DFT results

| compound | space group | method | C33 [GPa] | C44 [GPa] | ν$_{H}$ | longitudinal acoustic velocity (polycrystalline average) [km s⁻¹] | isotropic aggregate V$_{S}$ [km s⁻¹] | Θ$_{D}$ (elastic) [K] |
|---|---|---|---|---|---|---|---|---|
| AgBa$_{2}$O$_{2}$F | R$\bar{3}$m | GGA-PBEsol | 54.83 | 11.90 | 0.383 | 3.521 | 1.536 | 184.3 |